With PET-OMat-S (machine-learned potential), we obtain for tetragonal In3Co2Ni (space group No. 123) a min. optical phonon freq. at Γ (imag. as negative) of 82.26 cm⁻¹.

With GFN1-xTB (tight binding), we obtain for monoclinic SnGeSi6 (space group No. 8) (remark: doubtful: the gap is so narrow that the bands may be crossed or inverted) a calculated bandgap energy of 0.1 eV.

With r2SCAN+D4, we obtain for cubic Li4HF3 (space group No. 221) (strained +2.25% in shear between [110] and [001]) a min. optical phonon freq. at Γ (imag. as negative) of 245.7 cm⁻¹, an average high-frequency dielectric constant of 2.228 and a direction-averaged n(0) of 1.493.

With PBEsol, we obtain for CdSn2ZnO4 (space group Pm) an electron band mass of 0.22 m_0.